Simulation summary

Compound; Symmetry; Method; Remark; Result
Al3PtY3Si2; #189; r²SCAN+rVV10; -; mean atomic volume 19.2 Å³ per atom
PdPtTe4; #164; HSE06; -; calculated energy gap 0.00 eV
CdSb2; #98; LDA; without LO-TO splitting; highest Γ-point phonon frequency 177 1/cm
NbRuP; F-43m; r²SCANh; -; calculated energy gap 0.98 eV